Calculated properties

* gaseous WH5⁻, triplet, anion of: tungsten pentahydride: r²SCAN-D4//ωB97X-D3(BJ) (remark: the singlet is spin-contaminated, so the true gap is probably about twice this) electronic energy of the singlet relative to the triplet 0.20 eV
* pristine β-Si3N4(0001), surface N atom (bonded to 2 Si, and to Al of the adsorbate; 0.3 Å below the adsorbate-free surface's top heavy atom) beside intact adsorbed AlMe2Cl, adsorbed at an areal density of 0.67/nm²: PBEsol ΔSCF on r²SCAN+rVV10 geometries (remark: its lab check passed, but had no case like this; the surface is metastable, as it has a lower form; at best metastable, as a reacted form is lower) core-level N 1s binding energy (from the vacuum level of the adsorbate-free surface, calibrated to one measured line) 403.16 eV, core-level N 1s binding-energy shift (relative to the substrate's own line) 0.35 eV
* hexagonal gallium mononitride, iron interstitial defect (Fe_i), charge +1, spin 3/2, about C3v symmetry, nucleus: Fe with 3 N at 2.11 Å and 6 Ga at 2.29 to 2.53 Å, part of the defect and with the most spin: r²SCAN on HSE06 geometries (remark: transition-metal guests' couplings missed their lab check; the orbital term is left out, and may be large) isotropic ⁵⁷Fe hyperfine coupling a -12.6 MHz, axial ⁵⁷Fe hyperfine coupling b (A∥ = a + 2b) 1.35 MHz
* [TeCl2(OH)2(H2O)] (solvent: water), distorted SPY-5, singlet: ωB97M-V/SMD//B3LYP-D4 with no outer waters lowest Wiberg bond order from Te to Cl 0.51, highest Wiberg bond order from Te to Cl 0.59, lowest Wiberg bond order from Te to hydroxide 0.73, highest Wiberg bond order from Te to hydroxide 0.76, Wiberg bond order from Te to water 0.12
* wurtzite Zn0.67Mg0.33O with Zr on 2.08% of the cation sites and compensating vacancies on 2.08% of the cation sites, stress-free, one quasi-random Zn30Mg16ZrO48 cell: r²SCAN+rVV10 (remark: not checked against measurements) electromechanical coupling kt² 24.4 %
* the gas-phase dissociative electron attachment e⁻ + Ni(CO)(CNMe) → Ni(CNMe)⁻ + CO, CNMe: methyl isocyanide: r²SCAN-D4//ωB97X-D3(BJ) (remark: not checked against measurements; the double hybrid and the other functionals disagree) thermochemical threshold energy at 0 K 2.03 eV
* gas-phase reaction [Ti(SMe)4]2 → 2 Ti(SMe)4: ωB97M(2)//PBE0-D3(BJ) (remark: not checked against measurements) dissociation enthalpy at 298 K 153.5 kJ/mol
* •C≡Si3 center with F added close to the interface of Al2O3 with (0001)-oriented 4H-SiC, 1.0 Å inside 4H-SiC from interface 2, Al2O3/4H-SiC on the (000-1) C face: DFT-HSE06 (remark: one site in one model; the site was built around H, so may be tight; a lower structure may be missing; not checked against measurements) binding energy (positive if bound) relative to a free F atom (charge 0 before and after) 4.05 eV, binding energy (positive if bound) relative to a free F atom (Fermi level at the VBM of 4H-SiC) 4.05 eV, binding energy (positive if bound) relative to a free F atom (Fermi level at mid-gap of 4H-SiC) 5.05 eV, binding energy (positive if bound) relative to a free F atom (Fermi level at the CBM of 4H-SiC) 6.61 eV
* vacuum-separated HfO2 (001) slab containing 6 cation planes and constructed from the tetragonal structure (space group P42/nmc), 2 adsorbed HCl per face per 25 Å² surface unit cell, indices based on a 3.6 × 3.6 × 5.2 Å unit cell: r²SCAN+rVV10 (remark: not checked against measurements) surface energy (mean of both faces, relative to the crystal and free HCl at 0 K) -0.15 J/m2, energy relative to the bulk monoclinic (P21/c) phase and free HCl at 0 K 88.0 meV per cation, energy of the crystal that it was cut from relative to the bulk monoclinic (P21/c) phase 127.8 meV per cation, energy change from the bare film (per HCl taken up, negative if favorable) -1.527 eV
* a-InGaZnO4 obtained at a quenching rate of 3 K ps⁻¹, O atom (bonded to 1 In and 2 Ga; 3.08 Å from the defect) at an O vacancy holding one H (charge -1; as H on metal; the missing O was bonded to 3 In; nearest metals In at 1.6 Å, In at 2.1 Å, In at 2.2 Å, Ga at 2.9 Å and Ga at 3.5 Å): LAK on r²SCAN geometries (remark: such values missed their lab check; a learned potential made the glass; metals trap two of the electrons, and in HSE06 such forms are almost never as stable as charge +1) quadrupole coupling C_Q of ¹⁷O 2.09 MHz
* Si(100)-(2×1):H with one H per dimer atom, reaction Si-H* + AcOH → Si-OAc* + H2 (AcOH = acetic acid), lateral cell area 1.18 nm², under 10 Pa of gas: transition-state theory on r²SCAN+rVV10 (remark: this method missed its lab check on sticking probabilities) log10 of the net rate per site in s⁻¹, ignoring competing reactions (150 °C) -8.1, log10 of the net rate per site in s⁻¹, ignoring competing reactions (250 °C) -6.5, log10 of the net rate per site in s⁻¹, ignoring competing reactions (350 °C) -5.4, log10 of the net rate per site in s⁻¹, ignoring competing reactions (450 °C) -4.6
* OH-terminated amorphous SiO2 (4.1 OH nm⁻²), dichlorobis(cyclopentadienyl)hafnium adsorbed on a full inhibitor layer of (dimethylamino)trimethylsilane (bound by SiMe3(NMe2) + H* → SiC3H9* + C2H7N; 2.8 per nm²), less one molecule per cell,, 1.45 nm² supercell: optB88-vdW//r²SCAN+rVV10 (remark: not checked against measurements; one patch of a glass that a learned potential made; the slab has a lower form) molecular adsorption energy (negative if bound) -1.11 eV